compound	system	functional	remark	electron affinity from the bulk band edge for the surface with the higher vacuum level [eV]	EA (bulk band edge, lower-vacuum-level surface) [eV]
isolated slab with 5 metal-atom layers built from bulk non-polar Pbcn HfO2 in the (111) orientation	ε∥ = -1.5% (biaxial), both faces clean, (hkl) in the 4.9 × 5.7 × 5.2 Å setting	one-shot HSE06 on r2SCAN+rVV10 orbitals and geometries	not checked against measurements; it may have no barrier to the lower form; only metastable; the k-mesh can miss a band edge	1.79	1.65